Relaxed structures from a DFT study of Ni on Ga's site at the P core of the 90° Shockley partial in GaP (F-43m)

They can include metastable forms and reference structures, such as a clean host or a free molecule. Learned potentials proposed many of the starting structures, and made any amorphous part.

The defect in the dipole's cell (Ga287NiP288, net moment 1 μB), relaxed in r2SCAN:
576
Lattice="18.8726 -18.9398 0.0166 21.1277 18.9398 -0.0294 0 0 15.4207" pbc="T T T"
Ga 21.847 -15.37 0.01
Ga 17.307 -12.219 0.009
P 10.559 -9.86 0.02
P 17.28 -9.853 0.006
Ga 28.397 -5.978 0.047
Ga 8.265 -5.882 0.015
P 21.903 -3.551 -0.004
P 28.435 -3.604 0.015
P 8.177 -3.518 0.013
Ga 3.655 -2.756 0.011
Ga 17.499 -2.757 -0.001
P 17.829 -0.406 0
Ga 1.054 0.403 0.007
P 34.079 2.713 0.002
P 20.336 2.76 -0.005
P 13.805 2.893 -0.009
Ga 16.005 3.612 -0.002
Ga 22.579 3.561 -0.009
Ga 36.305 3.564 -0.014
P 22.683 5.922 -0.003
P 29.431 5.86 0.031
P 16.07 5.952 0.005
Ga 18.277 6.724 -0.002
Ga 24.924 6.702 0.001
Ga 31.676 6.684 -0.001
P 11.667 9.057 -0.008
P 18.294 9.076 0.003
P 24.956 9.07 -0.002
Ga 13.874 9.817 0.033
Ga 20.503 9.868 -0.006
Ga 27.191 9.862 0.009
P 20.462 12.229 -0.011
P 27.165 12.233 -0.007
Ga 16.045 12.943 -0.002
Ga 22.676 13.019 -0.014
P 22.567 15.382 -0.024
Ga 18.118 16.148 -0.022
P 3.309 -0.399 0.056
Ga 7.586 0.411 0.055
Ga 29.414 3.468 0.084
P 13.855 12.16 0.079
Ga 30.652 -2.906 0.22
Ga 13.398 0.595 0.216
P 31.26 -0.607 0.748
Ga 11.146 0.597 1.312
P 33.327 -0.603 1.639
P 11.769 -3.431 1.793
P 10.552 2.839 1.827
P 16.324 -16.169 1.932
Ga 18.541 -15.367 1.936
P 18.429 -13.01 1.934
P 25.043 -12.976 1.914
Ga 13.913 -12.253 1.938
Ga 20.647 -12.22 1.932
P 13.911 -9.866 1.932
P 20.615 -9.861 1.929
P 27.221 -9.855 1.915
Ga 16.157 -9.069 1.935
Ga 22.832 -9.066 1.927
Ga 29.444 -9.137 1.934
P 16.199 -6.695 1.938
P 22.858 -6.71 1.926
P 9.45 -6.634 1.938
Ga 18.45 -5.915 1.929
Ga 25.079 -5.941 1.915
Ga 11.71 -5.821 1.875
P 25.167 -3.577 1.919
P 4.823 -3.531 1.946
P 18.573 -3.549 1.936
Ga 33.746 -2.927 1.932
Ga 20.825 -2.752 1.92
Ga 27.383 -2.828 1.93
Ga 14.12 -2.704 1.905
P 27.704 -0.464 1.863
P 21.145 -0.397 1.903
Ga 16.826 0.406 1.946
Ga 23.413 0.402 1.851
Ga 37.754 0.412 1.889
P 4.073 2.767 1.92
P 17.04 2.765 1.926
P 23.699 2.757 1.908
Ga 32.835 3.432 1.93
Ga 25.981 3.518 1.914
Ga 6.24 3.62 1.889
Ga 19.259 3.559 1.925
Ga 12.717 3.679 1.903
P 32.793 5.837 1.918
P 19.36 5.919 1.927
P 26.055 5.894 1.922
P 12.764 6.001 1.927
Ga 14.98 6.72 1.936
Ga 21.58 6.716 1.925
Ga 8.37 6.752 1.874
P 21.612 9.08 1.925
P 28.334 9.064 1.937
Ga 17.187 9.846 1.934
Ga 23.838 9.871 1.924
P 17.152 12.199 1.934
P 23.809 12.239 1.918
Ga 19.346 13.002 1.921
Ga 26.038 13.042 1.922
P 19.233 15.362 1.905
Ga 21.425 16.169 1.902
P 21.113 18.531 1.9
Ga 9.439 -9.032 1.951
P 29.436 -6.808 1.964
Ga 31.63 -6.061 2.048
Ga 7.055 -2.692 1.977
P 14.616 -0.382 1.978
Ga 4.441 0.414 1.975
Ga 28.31 6.671 1.963
P 14.986 9.059 1.953
P 6.733 -0.334 2.096
P 30.489 2.652 2.064
P 31.585 -3.72 2.173
Ga 29.857 0.359 2.375
P 11.318 -0.353 3.543
Ga 26.601 0.382 3.742
Ga 34.295 0.384 3.711
Ga 26.121 -9.107 3.847
P 12.816 -6.633 3.834
P 21.893 -3.556 3.848
Ga 24.122 -2.77 3.843
Ga 10.746 -2.652 3.772
P 24.392 -0.409 3.817
P 36.597 -0.414 3.757
Ga 1.072 0.407 3.839
P 34.05 2.735 3.835
P 13.745 2.775 3.819
P 20.348 2.761 3.849
P 7.286 2.89 3.837
Ga 22.592 3.557 3.84
Ga 36.298 3.552 3.823
Ga 9.481 3.672 3.775
P 22.695 5.924 3.847
P 9.468 6.003 3.797
Ga 24.937 6.71 3.849
P 24.976 9.087 3.848
P 20.456 12.217 3.85
P 27.218 12.288 3.845
Ga 22.669 13.01 3.844
P 22.552 15.371 3.832
Ga 18.121 16.168 3.825
P 19.65 -16.173 3.863
Ga 21.853 -15.37 3.865
P 15.068 -13.024 3.861
P 21.746 -13.016 3.86
Ga 17.303 -12.228 3.86
Ga 23.95 -12.221 3.854
P 10.56 -9.867 3.872
P 17.279 -9.863 3.859
P 23.91 -9.872 3.855
Ga 19.511 -9.075 3.857
Ga 12.794 -9.028 3.853
P 26.115 -6.768 3.85
P 19.548 -6.712 3.855
Ga 28.337 -6.091 3.87
Ga 15.085 -5.876 3.864
Ga 21.774 -5.918 3.851
Ga 8.336 -5.781 3.871
P 28.325 -3.768 3.851
P 34.839 -3.622 3.877
P 15.179 -3.503 3.873
P 8.355 -3.365 3.873
Ga 3.633 -2.766 3.863
Ga 17.474 -2.742 3.862
P 3.305 -0.406 3.861
P 17.82 -0.391 3.905
Ga 13.532 0.404 3.894
Ga 20.084 0.404 3.859
P 27.074 2.714 3.869
Ga 15.956 3.553 3.851
P 16.046 5.91 3.862
P 29.426 5.857 3.917
Ga 18.258 6.697 3.855
Ga 31.678 6.675 3.854
Ga 11.675 6.75 3.853
P 11.667 9.079 3.862
P 18.285 9.054 3.858
Ga 13.886 9.805 3.889
Ga 20.494 9.855 3.853
Ga 27.216 9.897 3.857
P 13.874 12.139 3.933
Ga 16.05 12.959 3.869
Ga 29.401 3.466 3.983
Ga 30.442 -2.929 4.103
Ga 7.716 0.588 4.082
P 29.875 -0.617 4.645
Ga 9.965 0.592 5.182
P 27.799 -0.605 5.51
P 33.42 -0.468 5.688
Ga 37.726 0.401 5.698
P 10.523 2.835 5.686
Ga 8.374 6.745 5.74
P 21.119 18.54 5.731
P 16.302 -16.177 5.783
Ga 18.527 -15.378 5.788
P 18.42 -13.018 5.79
P 25.042 -12.976 5.794
Ga 13.947 -12.215 5.789
Ga 20.64 -12.227 5.789
P 20.607 -9.868 5.787
P 27.222 -9.855 5.777
P 13.927 -9.841 5.778
Ga 16.17 -9.06 5.785
Ga 22.823 -9.075 5.782
Ga 29.438 -9.114 5.806
Ga 9.44 -9.035 5.8
P 29.431 -6.781 5.801
P 16.209 -6.694 5.78
P 22.843 -6.721 5.78
P 9.45 -6.638 5.797
Ga 25.062 -5.965 5.782
Ga 18.456 -5.914 5.784
Ga 11.707 -5.823 5.78
P 4.802 -3.555 5.784
P 18.581 -3.552 5.779
P 25.132 -3.609 5.779
P 11.759 -3.428 5.779
Ga 27.343 -2.915 5.765
Ga 20.832 -2.756 5.78
Ga 33.727 -2.836 5.79
Ga 7.023 -2.709 5.782
Ga 14.083 -2.683 5.823
P 21.15 -0.401 5.783
Ga 4.303 0.411 5.812
Ga 16.69 0.408 5.831
Ga 23.386 0.414 5.765
P 4.068 2.773 5.779
P 17.024 2.759 5.783
P 23.681 2.767 5.777
Ga 19.254 3.549 5.775
Ga 25.948 3.546 5.775
Ga 32.919 3.539 5.803
Ga 6.245 3.621 5.787
Ga 12.726 3.594 5.751
P 12.751 5.943 5.771
P 19.357 5.912 5.781
P 26.044 5.914 5.785
P 32.842 5.908 5.78
Ga 14.963 6.701 5.792
Ga 21.58 6.707 5.776
Ga 28.297 6.695 5.819
P 14.978 9.046 5.814
P 21.611 9.071 5.779
P 28.329 9.079 5.792
Ga 17.183 9.831 5.786
Ga 23.837 9.859 5.776
P 17.151 12.183 5.79
P 23.803 12.225 5.77
Ga 19.341 13.006 5.776
Ga 26.03 13.023 5.768
P 19.231 15.37 5.758
Ga 21.426 16.175 5.758
Ga 31.634 -6.05 5.871
P 6.503 -0.387 5.856
P 14.388 -0.328 5.941
P 30.685 2.7 5.925
P 31.601 -3.706 5.951
Ga 31.28 0.402 6.232
P 9.792 -0.377 7.396
Ga 10.407 -2.677 7.621
P 24.546 -0.41 7.63
Ga 26.857 0.375 7.589
Ga 34.532 0.37 7.57
Ga 9.493 3.644 7.629
P 19.643 -16.174 7.718
Ga 21.847 -15.37 7.721
P 15.073 -13.012 7.72
P 21.751 -13.011 7.716
Ga 17.306 -12.219 7.721
Ga 23.947 -12.181 7.71
P 10.559 -9.86 7.73
P 17.279 -9.854 7.717
P 23.924 -9.835 7.71
Ga 12.802 -9.052 7.71
Ga 19.512 -9.068 7.717
Ga 26.142 -9.059 7.705
P 12.842 -6.673 7.689
P 19.55 -6.704 7.716
P 26.158 -6.71 7.704
Ga 28.385 -5.97 7.72
Ga 8.266 -5.882 7.725
Ga 15.103 -5.902 7.711
Ga 21.785 -5.916 7.718
P 28.43 -3.597 7.725
P 34.828 -3.648 7.705
P 8.178 -3.518 7.723
P 15.226 -3.54 7.708
P 21.901 -3.55 7.709
Ga 3.655 -2.756 7.722
Ga 17.499 -2.758 7.711
Ga 24.138 -2.762 7.71
P 17.829 -0.407 7.712
P 36.739 -0.423 7.657
Ga 1.053 0.403 7.718
Ga 20.066 0.404 7.695
P 27.112 2.727 7.677
P 34.079 2.713 7.713
P 7.333 2.785 7.695
P 20.337 2.76 7.706
P 13.806 2.893 7.707
Ga 16.006 3.611 7.71
Ga 22.58 3.561 7.704
Ga 36.305 3.564 7.697
P 22.684 5.922 7.709
P 29.431 5.861 7.743
P 9.462 5.979 7.663
P 16.07 5.952 7.72
Ga 11.67 6.732 7.697
Ga 18.278 6.723 7.71
Ga 24.925 6.701 7.713
Ga 31.676 6.685 7.71
P 11.66 9.067 7.713
P 18.294 9.075 7.717
P 24.956 9.069 7.71
Ga 13.869 9.82 7.74
Ga 20.503 9.868 7.706
Ga 27.192 9.862 7.72
P 20.462 12.229 7.704
P 27.165 12.233 7.704
Ga 16.031 12.942 7.711
Ga 22.676 13.019 7.699
P 22.567 15.382 7.687
Ga 18.117 16.147 7.689
P 3.309 -0.399 7.768
Ga 7.587 0.41 7.765
Ga 29.415 3.469 7.799
P 13.834 12.162 7.794
Ga 30.648 -2.904 7.938
Ga 13.399 0.595 7.929
P 31.26 -0.605 8.459
Ga 11.145 0.599 9.023
P 33.327 -0.604 9.349
P 11.769 -3.431 9.504
P 10.551 2.84 9.539
P 16.325 -16.169 9.643
Ga 18.542 -15.367 9.647
P 18.431 -13.009 9.645
P 25.044 -12.973 9.624
Ga 13.913 -12.254 9.649
Ga 20.649 -12.218 9.643
P 13.91 -9.866 9.643
P 20.619 -9.859 9.641
P 27.219 -9.848 9.628
Ga 16.157 -9.069 9.647
Ga 22.835 -9.061 9.643
Ga 29.424 -9.07 9.642
P 22.876 -6.708 9.639
P 9.45 -6.634 9.648
Ga 18.45 -5.916 9.645
Ga 11.71 -5.821 9.586
P 25.177 -3.584 9.629
P 18.574 -3.549 9.648
Ga 33.736 -2.931 9.645
Ga 20.827 -2.753 9.635
Ga 14.119 -2.704 9.616
P 27.711 -0.488 9.578
P 21.145 -0.397 9.615
Ga 23.414 0.401 9.566
Ga 37.754 0.411 9.601
P 4.074 2.768 9.631
P 17.04 2.765 9.638
P 23.699 2.756 9.62
Ga 32.833 3.43 9.641
Ga 25.981 3.516 9.629
Ga 6.241 3.624 9.6
Ga 19.259 3.559 9.636
Ga 12.715 3.686 9.615
P 32.793 5.836 9.629
P 19.36 5.919 9.638
P 26.055 5.893 9.635
P 12.759 6.009 9.642
Ga 14.976 6.727 9.647
Ga 21.58 6.716 9.636
Ga 8.368 6.762 9.586
P 21.612 9.08 9.636
P 28.335 9.064 9.648
Ga 17.18 9.847 9.645
Ga 23.838 9.871 9.635
P 17.139 12.2 9.647
P 23.81 12.239 9.629
Ga 19.336 13.001 9.632
Ga 26.039 13.042 9.633
P 19.231 15.362 9.617
Ga 21.423 16.169 9.613
P 21.113 18.532 9.612
Ga 9.439 -9.032 9.662
P 16.199 -6.696 9.65
P 29.336 -6.744 9.673
Ga 25.113 -5.954 9.668
P 4.823 -3.531 9.657
Ga 27.409 -2.87 9.692
Ga 7.055 -2.691 9.688
P 14.616 -0.383 9.689
Ga 4.441 0.415 9.685
Ga 16.826 0.406 9.657
Ga 28.31 6.671 9.675
P 14.977 9.066 9.666
Ga 31.553 -6.067 9.757
P 6.733 -0.333 9.806
P 30.489 2.647 9.776
P 31.578 -3.724 9.885
Ga 29.854 0.351 10.091
P 11.317 -0.352 11.254
Ga 34.292 0.382 11.421
P 26.269 -6.709 11.542
P 12.815 -6.634 11.545
Ga 10.746 -2.652 11.483
P 24.394 -0.416 11.527
P 36.595 -0.415 11.468
Ga 1.073 0.409 11.55
Ga 26.606 0.367 11.452
P 34.05 2.734 11.546
P 13.745 2.777 11.527
P 7.287 2.893 11.547
Ga 36.298 3.551 11.534
Ga 9.48 3.679 11.485
P 9.466 6.01 11.507
P 22.552 15.371 11.542
Ga 18.115 16.167 11.535
P 19.654 -16.17 11.573
Ga 21.857 -15.364 11.575
P 15.069 -13.024 11.571
P 21.755 -13.008 11.57
Ga 17.304 -12.227 11.57
Ga 23.96 -12.204 11.565
P 10.559 -9.868 11.583
P 17.281 -9.863 11.57
P 23.932 -9.852 11.565
Ga 19.513 -9.074 11.568
Ga 12.793 -9.029 11.564
Ga 26.141 -9.039 11.555
P 19.555 -6.712 11.567
Ni 28.434 -6.143 11.609
Ga 15.083 -5.876 11.575
Ga 21.788 -5.923 11.563
Ga 8.336 -5.781 11.582
P 28.327 -3.926 11.554
P 21.899 -3.559 11.559
P 34.834 -3.623 11.587
P 15.179 -3.504 11.584
P 8.355 -3.365 11.583
Ga 3.633 -2.766 11.574
Ga 24.133 -2.781 11.552
Ga 17.474 -2.742 11.572
P 3.305 -0.405 11.572
P 17.82 -0.392 11.616
Ga 13.531 0.405 11.604
Ga 20.083 0.404 11.57
P 27.076 2.704 11.581
P 20.348 2.761 11.559
Ga 15.955 3.556 11.561
Ga 22.592 3.556 11.551
P 16.044 5.913 11.571
P 22.695 5.923 11.558
P 29.426 5.854 11.628
Ga 18.257 6.699 11.565
Ga 24.937 6.711 11.559
Ga 31.677 6.673 11.565
Ga 11.665 6.78 11.562
P 11.646 9.11 11.57
P 18.282 9.055 11.567
P 24.976 9.087 11.559
Ga 13.868 9.819 11.598
Ga 20.492 9.856 11.563
Ga 27.216 9.897 11.568
P 13.835 12.15 11.641
P 20.454 12.217 11.558
P 27.218 12.288 11.556
Ga 16.018 12.957 11.577
Ga 22.667 13.01 11.554
Ga 29.399 3.462 11.693
Ga 30.396 -2.972 11.811
Ga 7.716 0.591 11.792
P 29.87 -0.643 12.352
Ga 9.965 0.594 12.893
P 27.795 -0.642 13.213
Ga 25.119 -5.982 13.441
Ga 27.369 -2.973 13.429
P 33.418 -0.47 13.399
Ga 37.726 0.401 13.407
P 10.523 2.837 13.395
Ga 8.374 6.76 13.449
P 21.119 18.541 13.44
P 16.303 -16.176 13.493
Ga 18.528 -15.377 13.498
P 18.423 -13.016 13.5
P 25.045 -12.971 13.504
Ga 13.946 -12.216 13.499
Ga 20.643 -12.225 13.498
P 20.613 -9.866 13.497
P 13.926 -9.842 13.488
P 27.225 -9.844 13.482
Ga 16.17 -9.06 13.495
Ga 22.83 -9.07 13.486
Ga 29.431 -9.062 13.525
Ga 9.439 -9.036 13.51
P 16.21 -6.694 13.49
P 22.876 -6.719 13.485
P 29.387 -6.738 13.534
P 9.449 -6.638 13.507
Ga 18.458 -5.915 13.491
Ga 11.706 -5.824 13.491
P 4.802 -3.555 13.493
P 18.582 -3.553 13.489
P 25.143 -3.623 13.488
P 11.759 -3.429 13.489
Ga 20.833 -2.757 13.486
Ga 33.717 -2.839 13.497
Ga 7.023 -2.709 13.492
Ga 14.083 -2.683 13.533
P 21.15 -0.402 13.493
Ga 4.304 0.413 13.521
Ga 16.689 0.409 13.54
Ga 23.387 0.411 13.471
P 4.069 2.775 13.489
P 17.023 2.76 13.492
P 23.681 2.765 13.487
Ga 19.253 3.549 13.485
Ga 25.948 3.544 13.482
Ga 32.916 3.536 13.512
Ga 6.247 3.625 13.497
Ga 12.725 3.599 13.457
P 12.748 5.948 13.472
P 19.356 5.913 13.49
P 26.044 5.912 13.494
P 32.841 5.905 13.49
Ga 14.96 6.706 13.5
Ga 21.579 6.707 13.485
Ga 28.297 6.695 13.529
P 14.972 9.051 13.519
P 21.61 9.071 13.488
P 28.329 9.079 13.502
Ga 17.178 9.832 13.494
Ga 23.836 9.86 13.486
P 17.145 12.184 13.49
P 23.803 12.226 13.479
Ga 19.336 13.006 13.481
Ga 26.029 13.024 13.478
P 19.23 15.371 13.467
Ga 21.424 16.176 13.468
Ga 31.594 -6.06 13.6
P 6.504 -0.386 13.565
P 14.388 -0.329 13.65
P 30.683 2.692 13.633
P 31.596 -3.712 13.658
Ga 31.273 0.39 13.933
P 9.791 -0.377 15.105
Ga 10.407 -2.677 15.331
P 24.546 -0.412 15.338
Ga 26.857 0.37 15.276
Ga 34.53 0.37 15.278
Ga 9.492 3.644 15.338
P 19.644 -16.174 15.428
P 15.073 -13.012 15.43
P 21.752 -13.01 15.427
Ga 23.948 -12.181 15.42
P 23.926 -9.835 15.419
Ga 12.802 -9.053 15.42
Ga 19.513 -9.068 15.423
Ga 26.145 -9.06 15.408
P 12.841 -6.673 15.399
P 19.556 -6.704 15.421
P 26.168 -6.711 15.417
Ga 15.103 -5.902 15.42
Ga 21.792 -5.917 15.409
P 34.829 -3.648 15.411
P 15.226 -3.54 15.418
Ga 24.139 -2.764 15.402
P 36.739 -0.422 15.367
Ga 20.066 0.405 15.404
P 27.112 2.723 15.382
P 7.334 2.785 15.404
P 9.463 5.979 15.37
Ga 11.674 6.726 15.402
